* Al₃CuIr (P3m1): LDA (VWN) density of states within about 0.2 eV of the Fermi energy 0.203 states/eV per atom
* Cu₂Au (P3̄m1): PW91+SOC density of states within about 0.2 eV of the Fermi energy 0.290 states/eV per atom, mean Fermi velocity ⟨vF⟩ 10.47 10⁵ m/s
* BiAuTe₂ (P3m1): PBEsol+D3(BJ) density of states within about 0.2 eV of the Fermi energy 0.294 states/eV per atom, mean Fermi velocity ⟨vF⟩ 4.564 10⁵ m/s
* copper gallium oxide (P4mm): PBEsol density of states within about 0.2 eV of the Fermi energy 0.350 states/eV per atom, mean Fermi velocity ⟨vF⟩ 5.242 10⁵ m/s
* Sn₄Cu₂AuNi (P3m1): WC density of states within about 0.2 eV of the Fermi energy 0.347 states/eV per atom
* AlBSb₂ (R3m), +2.25% biaxial strain in the (0001) plane, other dimensions held: r2SCAN (remark: doubtful: the average over energy may be far from the value at the Fermi level itself, and can even change the other way) density of states within about 0.2 eV of the Fermi energy 0.024 states/eV per atom
* Si5C3Ge2 (R3m): PBEsol density of states within about 0.2 eV of the Fermi energy 0.235 states/eV per atom
* TaNbC2 (P-6m2), -2.4% biaxial strain in the (0001) plane: PBE density of states within about 0.2 eV of the Fermi energy 0.769 states/eV per atom, mean Fermi velocity ⟨vF⟩ 3.570 10⁵ m/s, E_strained − E_unstrained 26.68 meV per atom, half-trace of the in-plane stress tensor (compression negative) -15.73 GPa
* SnPbLi₂ (P4/mmm), -3% uniaxial strain along [110]: vdW-DF-cx (remark: doubtful: the k-mesh, or the interpolation on it, may be too coarse) density of states within about 0.2 eV of the Fermi energy 0.383 states/eV per atom, mean Fermi velocity ⟨vF⟩ 9.703 10⁵ m/s
* Ge₂SiC (Cm), +1.5% uniaxial strain along [001]: r2SCAN density of states within about 0.2 eV of the Fermi energy 0.050 states/eV per atom, E_strained − E_unstrained 2.618 meV per atom, uniaxial tensile stress (negative in compression) 3.354 GPa
* Hg₂SnCdSe₄ (Pmmm): r2SCAN (remark: doubtful: the k-mesh, or the interpolation on it, may be too coarse) density of states within about 0.2 eV of the Fermi energy 0.177 states/eV per atom
* Pt₂MoW (Pm), +4.5% uniaxial strain along [001]: revTPSS density of states within about 0.2 eV of the Fermi energy 0.763 states/eV per atom
* O3-lithium nickel oxide, -1.5% biaxial strain in the (0001) plane: PW91 (remark: doubtful: the average over energy may be far from the value at the Fermi level itself, and can even change the other way) density of states within about 0.2 eV of the Fermi energy 0.601 states/eV per atom
* Nb₂CN (Pmmn): PBEsol density of states within about 0.2 eV of the Fermi energy 0.415 states/eV per atom
* NbNBr (Pmn2₁), +1.5% uniaxial strain along [100]: r2SCAN+D3(BJ) density of states within about 0.2 eV of the Fermi energy 0.429 states/eV per atom, E_strained − E_unstrained 2.306 meV per atom, uniaxial tensile stress (negative in compression) 2.162 GPa
* Cu₂Mg (I4/mmm), +1.5% uniaxial strain along [100]: PW91 density of states within about 0.2 eV of the Fermi energy 0.324 states/eV per atom, mean Fermi velocity ⟨vF⟩ 10.35 10⁵ m/s
* Th₃B₂C₃ (P2/m), -2% uniaxial strain along [001]: r2SCAN density of states within about 0.2 eV of the Fermi energy 0.319 states/eV per atom, E_strained − E_unstrained 7.067 meV per atom, uniaxial tensile stress (negative in compression) -7.098 GPa
* Zr2TiNiSi4 (Pm), -1.5% biaxial strain in the (100) plane: LDA density of states within about 0.2 eV of the Fermi energy 0.523 states/eV per atom
* PdSrO₂ (P4/mmm), -1% biaxial strain in the (100) plane: PBEsol density of states within about 0.2 eV of the Fermi energy 0.506 states/eV per atom, mean Fermi velocity ⟨vF⟩ 2.606 10⁵ m/s, E_strained − E_unstrained 1.830 meV per atom, half-trace of the in-plane stress tensor (compression negative) -2.203 GPa
* Ti4C2Ge (R3m): LDA (remark: doubtful) density of states within about 0.2 eV of the Fermi energy 0.629 states/eV per atom
* SnPb₇Pt₂ (Cm), -0.5% biaxial strain in the (001) plane: PBEsol (remark: doubtful: the k-mesh, or the interpolation on it, may be too coarse) density of states within about 0.2 eV of the Fermi energy 0.532 states/eV per atom
* TaNbCo6 (P-6m2), +1.2% uniaxial strain along [0001]: PW91 density of states within about 0.2 eV of the Fermi energy 0.921 states/eV per atom
* tantalum diarsenide (I4/mmm): AM05 density of states within about 0.2 eV of the Fermi energy 0.455 states/eV per atom, mean Fermi velocity ⟨vF⟩ 8.861 10⁵ m/s
* Cu₂Ba₂CS (P6̄m2): WC density of states within about 0.2 eV of the Fermi energy 0.231 states/eV per atom
* zinc-blende tantalum carbide: PBE density of states within about 0.2 eV of the Fermi energy 0.355 states/eV per atom, mean Fermi velocity ⟨vF⟩ 7.002 10⁵ m/s
* Re2SSe2Te (P3m1): PBE+D3(BJ) density of states within about 0.2 eV of the Fermi energy 0.729 states/eV per atom, spin polarisation in the vicinity of the Fermi level 21.61 %, maximum atom-resolved spin moment 0.388 μB
* inverse perovskite InSc₃N: r2SCAN density of states within about 0.2 eV of the Fermi energy 0.474 states/eV per atom
* CoCr₂Mn (P3m1): r2SCAN density of states within about 0.2 eV of the Fermi energy 1.244 states/eV per atom, mean Fermi velocity ⟨vF⟩ 2.428 10⁵ m/s
* W3Mo (Pm-3m): LDA density of states within about 0.2 eV of the Fermi energy 1.151 states/eV per atom, mean Fermi velocity ⟨vF⟩ 4.314 10⁵ m/s
* WC-type niobium nitride (P6̄m2), -1.5% biaxial strain in the (0001) plane: LAK density of states within about 0.2 eV of the Fermi energy 0.055 states/eV per atom, E_strained − E_unstrained 11.46 meV per atom, half-trace of the in-plane stress tensor (compression negative) -11.78 GPa
* CSi₃ (P4̄m2), +0.75% shear strain between [100] and [001]: GFN1-xTB (tight binding) density of states within about 0.2 eV of the Fermi energy 0.102 states/eV per atom, E_strained − E_unstrained 0.278 meV per atom, shear stress 0.670 GPa
* HgCdO₂ (P4/mmm), +3% biaxial strain in the (001) plane: r2SCAN density of states within about 0.2 eV of the Fermi energy 0.123 states/eV per atom